First-principles data

According to r2SCAN meta-GGA, substitutional Ag on the Ru site in amorphous Ru₅₀Ti₅₀ (mean over sites) (remark: not checked against measurements; a learned potential made the glass; only 2 sites gave a value; sites were chosen for an easy hop of the host's atom) has a barrier to jump into a neighbouring Ru vacancy of 0.39 eV. At the PBEsol on r²SCAN geometries level, substitutional P on the Ru site in amorphous Ru₃₇Ta₃₇N₂₆ (mean over sites) (remark: not checked against measurements; a learned potential made the glass; only 2 sites gave a value; sites were chosen for an easy hop of the host's atom) shows a barrier to jump into a neighbouring Ru vacancy of 1.29 eV.